{"compound": "CsCd(NO2)3", "space_group": "R3, #146", "method": "r²SCAN", "rms displacement at 298 K (Cs, c) [Å]": 0.136, "rms displacement at 298 K (Cs, perpendicular to c) [Å]": 0.139, "rms displacement at 298 K (Cd, c) [Å]": 0.116, "rms displacement at 298 K (Cd, perpendicular to c) [Å]": 0.122, "rms displacement at 298 K (N, c) [Å]": 0.132, "rms displacement at 298 K (N, perpendicular to c) [Å]": 0.134}
{"compound": "Ag2CdSiSe3S", "space_group": "Cm, #8", "method": "r2SCAN+rVV10", "rms displacement at 298 K (Si, a) [Å]": 0.115, "rms displacement at 298 K (Si, b) [Å]": 0.108, "rms displacement at 298 K (Si, c) [Å]": 0.119, "rms displacement at 298 K (Se, a) [Å]": 0.173, "rms displacement at 298 K (Se, b) [Å]": 0.154, "rms displacement at 298 K (Se, c) [Å]": 0.157}
{"compound": "Mn2FeCr3O8", "space_group": "R-3m, #166", "method": "r2SCAN+U", "rms displacement at 298 K (Mn, c) [Å]": 0.074, "rms displacement at 298 K (Mn, perpendicular to c) [Å]": 0.072, "rms displacement at 298 K (Fe, c) [Å]": 0.060, "rms displacement at 298 K (Fe, perpendicular to c) [Å]": 0.071, "rms displacement at 298 K (Cr, c) [Å]": 0.061, "rms displacement at 298 K (Cr, perpendicular to c) [Å]": 0.059}
{"compound": "SnB2O3F2", "space_group": "P31m, #157", "method": "r2SCAN+rVV10", "rms displacement at 298 K (F, c) [Å]": 0.083, "rms displacement at 298 K (F, perpendicular to c) [Å]": 0.093}